Computed values

- L12 Ni3Fe (Pm-3m), (111) surface, 8.2 Å film: WC net spin moment 1.21 μB/atom
- Na2Au (I4/mcm), (101) surface, 11.0 Å film: LDA (remark: doubtful: it includes the strain energy of another functional's geometry) specific surface energy 0.48 J m-2